{"compound": "GdAg6O8Cl", "space_group": "Fm-3m", "method": "DFT (r2SCAN)", "electron occupation of the 3p subshell per chlorine atom": 5.7, "band center ε_3p − EF of occupied Cl states [eV]": -1.74, "electron occupation of the 2p subshell per oxygen atom": 4.9, "band center ε_2p − EF of occupied O states [eV]": -3.91}
{"compound": "OsYGeSi", "space_group": "P21/m, no. 11", "method": "DFT (r2SCAN)", "electron occupation of the 4d subshell per yttrium atom": 2.1, "band center ε_4d − EF of occupied Y states [eV]": -2.74, "electron occupation of the 5d subshell per osmium atom": 7.3, "band center ε_5d − EF of occupied Os states [eV]": -3.15, "electron occupation of the 4s subshell per germanium atom": 1.4, "band center ε_4s − EF of occupied Ge states [eV]": -9.22}